Calculated properties

At the r²SCAN0 level, alpha-CCuNS shows an E_form of 0.09 eV/atom.

According to vdW-DF-cx, cubic InPd2Zr in Fm-3m, no. 225 has a cell volume per atom of 17.5 Å³ per atom.